DFT results

amorphous InGaZnO4 (cooled at 270 K/ps), Zn atom (bonded to 4 O at 1.93 to 2.16 Å), defect-free, quenched sample 1
functional: LAK on r²SCAN geometries
remark: such values missed their lab check; a learned potential made the glass; the sign means little, as η is near 1
quadrupole coupling C_Q of ⁶⁷Zn: 31.5 MHz